DFT results

According to PBE, rutile O2V (100) (4.5 Å thick layer) has a DOS near E_F (about ±0.2 eV) of 0.411 states/eV per atom, a spin polarisation of the electronic states near the Fermi level of 99.96 % and a largest local spin magnetic moment μ_spin of 1.047 μ_B.
According to rev-vdW-DF2, Ru2Si2Y (100) (space group I4/mmm) (4.1 Å thick layer) has a DOS near E_F (about ±0.2 eV) of 0.981 states/eV per atom.
At the LDA level, S4SnTi (space group P2/m) shows a DOS near E_F (about ±0.2 eV) of 0.191 states/eV per atom.
According to PBE, Pt4Ru (110) (space group I4/mmm) (3.9 Å thick layer) has a DOS near E_F (about ±0.2 eV) of 1.508 states/eV per atom.